r²SCAN+rVV10 predicts that perovskite BaZrO₃ with Ba partly replaced by 1 Bi and 1 K in 8 formula units (lowest-energy ordering sampled, stress-free Pm structure) (remark: not checked against measurements) has an effective coordination number of K of 11.0, a largest deviation of K from its ideal lattice site of 0.09 angstrom, an avg. bond distance for Bi of 2.353 angstrom, a shortest nearest-neighbour bond length at Bi sites of 2.300 angstrom, an effective coordination number of Bi of 4.9 and a largest deviation of Bi from its ideal lattice site of 0.71 angstrom.

r²SCAN+rVV10 predicts that perovskite SrZrO₃ with K substituting for 2 Sr and 1 missing O per 8 formula units (lowest-energy ordering sampled, stress-free Pm structure) (remark: not checked against measurements) has an effective coordination number of K of 10.6, a largest deviation of K from its ideal lattice site of 0.11 angstrom, an avg. bond distance for Zr of 2.080 angstrom, a shortest nearest-neighbour bond length at Zr sites of 1.975 angstrom, an effective coordination number of Zr of 5.7 and a largest deviation of Zr from its ideal lattice site of 0.12 angstrom.